## bare TiN(100), reaction RuCpEt(CO)2 → Ru(C5H5)(CO)2* + Et* (RuCpEt(CO)2 = dicarbonyl(cyclopentadienyl)(ethyl)ruthenium) at a full inhibitor layer of aniline (bound by aniline → C6H6N* + ½ H2; 4.5 per nm²), less one molecule per cell,, 1.78 nm² cell
optB88-vdW//r2SCAN+rVV10 results
remark: not checked against measurements
transition-state energy relative to the separated reactants: 0.37 eV
activation barrier from the adsorbed state: 1.37 eV
inhibitor-induced shift in transition-state energy (inhibited minus uninhibited surface, each at its best site): 0.66 eV
final-state energy with products adsorbed, relative to reactants at infinite separation: -0.01 eV

## amorphous HfO2 with 6.7 OH per nm², reaction SiCl4 → SiCl3* + Cl*, 1.19 nm² cell, gas at 10 Pa
transition-state theory on r2SCAN+rVV10 results
remark: this method missed its lab check on sticking probabilities; a higher saddle may lie on the way; one patch of a glass that a learned potential made; with estimated vibrations
lg(A/s⁻¹) for the forward reaction of the adsorbed reactant, T = 250 °C: 14.3

## bare W(110) slab, reaction MoCp2H2 → MoH(C5H5)2* + H* (MoCp2H2 = bis(cyclopentadienyl)dihydridomolybdenum) at a full inhibitor layer of bis(dimethylamino)dimethylsilane (bound by SiMe2(NMe2)2 → SiC4H12N* + C2H6N*; 1.3 per nm²), supercell area 1.48 nm², p_gas = 10 Pa
transition-state theory on rev-vdW-DF2//r2SCAN+rVV10 results
remark: not checked against measurements; assumes that the H is carried off; from a constrained structure, not a true saddle; the inhibitors move aside, over an unknown barrier; the top may be a constrained point on the way into the layer; with estimated vibrations
log10(net TOF / s⁻¹) at 150 °C, without competing reactions: -18.5
log10(net TOF / s⁻¹) at 250 °C, without competing reactions: -15.0
log10(net TOF / s⁻¹) at 350 °C, without competing reactions: -12.7

## a-SiO2 slab with 4.1 surface OH per nm², bis(N,N'-diisopropylacetamidinato)manganese adsorbed on a full inhibitor layer of (dimethylamino)trimethylsilane (bound by SiMe3(NMe2) + H* → SiC3H9* + C2H7N; 2.8 per nm²), less one molecule per cell,, 1.45 nm² supercell
ωB97M-V//r2SCAN+rVV10 results
remark: not checked against measurements; crowded by its periodic images; one patch of a glass that a learned potential made; the slab has a lower form
molecular E_ads, negative for exothermic adsorption: -1.04 eV